CdZnO2 (space group Pmmm)
functional: rev-vdW-DF2
E_form: -1.04 eV per atom

BaSrHf2O6 (space group Amm2)
functional: LDA
remark: doubtful: it includes the strain energy of another functional's geometry
E_form: -3.69 eV per atom

Fe2RuNi (space group R-3m)
functional: PBEsol
E_form: 0.14 eV per atom

Ga7P4As3 (space group Cm)
functional: revPBE
remark: doubtful: it includes the strain energy of another functional's geometry
E_form: -0.36 eV per atom

PbGe3Se2Te2 (space group C2/m)
functional: r2SCAN
remark: doubtful: it includes the strain energy of another functional's geometry
E_form: -0.16 eV per atom

Mg4PBr5 (space group P-62m)
functional: PET-OMAD-S (machine-learned potential)
E_form: -1.26 eV per atom

Co2Pt2TiGe (space group P-6m2)
functional: PBEsol
E_form: -0.29 eV per atom

TiTaAl4 (space group Amm2)
functional: PET-MAD-S 1.6 (machine-learned potential)
E_form: -0.39 eV per atom

ScAlN2 (space group C2/m)
functional: MACE-MPA-0 (machine-learned potential)
E_form: -1.48 eV per atom

AlB3N4 (space group P-43m)
functional: rSCAN
E_form: -1.15 eV per atom

Al2AsSb (space group P-4m2)
functional: PBEsol
E_form: -0.24 eV per atom

CaMgCuS3 (space group P-62m)
functional: PET-MAD-S 1.6 (machine-learned potential)
E_form: -1.24 eV per atom

W2Re2SSe7 (space group P3m1)
functional: PET-MAD-S 1.6 (machine-learned potential)
remark: doubtful: it includes the strain energy of another functional's geometry
E_form: -0.41 eV per atom

Zr3Si3N8 (space group P-6)
functional: PBE
remark: doubtful: it includes the strain energy of another functional's geometry
E_form: -1.12 eV per atom

Mo3S4Se2, free-standing 2D crystal
functional: SevenNet-0 (machine-learned potential)
E_form: -0.86 eV per atom

AuPb2Sn2 (space group Ccc2)
functional: PBEsol+D3(BJ)
remark: doubtful: it includes the strain energy of another functional's geometry
E_form: -0.06 eV per atom

TiNbCSi (space group R3m)
functional: PBE
E_form: -0.61 eV per atom

Cs2FBr (space group R-3m)
functional: PBE
E_form: -2.22 eV per atom

B2 PdAl (space group Pm-3m)
functional: r²SCAN+SOC
remark: doubtful: it includes the strain energy of another functional's geometry
E_form: -0.90 eV per atom
measured: PdAl (phase not stated): formation enthalpy -39 kcal/mol (298 K)

MgSnSi2O7 (space group C2)
functional: PBE
E_form: -2.45 eV per atom

Li4AgF5 (space group R-3m)
functional: PBE
E_form: -2.55 eV per atom

ReSTe (space group Pm)
functional: PET-OMAD-S (machine-learned potential)
remark: doubtful: it includes the strain energy of another functional's geometry
E_form: -0.14 eV per atom

Hf3SnO8 (space group I-42m)
functional: PBEsol
remark: doubtful: it includes the strain energy of another functional's geometry
E_form: -3.12 eV per atom

TiTa (space group P3m1)
functional: r2SCAN
E_form: 0.16 eV per atom

SrPbZrOsO6 (space group I-4)
functional: PBEsol
E_form: -2.19 eV per atom

Ti3C2Si (space group P63/mmc)
functional: r2SCAN
E_form: -0.97 eV per atom

Mg3ZnF8 (space group Cmmm)
functional: SevenNet-l3i5 (machine-learned potential)
E_form: -3.27 eV per atom

CdHgZn2Te4 (space group P3m1)
functional: PBE
remark: doubtful: it includes the strain energy of another functional's geometry
E_form: -0.34 eV per atom

L12 CoNi3 (space group Pm-3m)
functional: PET-OMat-S (machine-learned potential)
E_form: 0.01 eV per atom

LiLaCdP2 (space group Pmmm)
functional: PBEsol
E_form: -0.80 eV per atom

SmYFe17 (space group R3m)
functional: PBE
E_form: 0.01 eV per atom

CuCo6Ni5 (space group P3m1)
functional: PET-OMat-S (machine-learned potential)
E_form: 0.00 eV per atom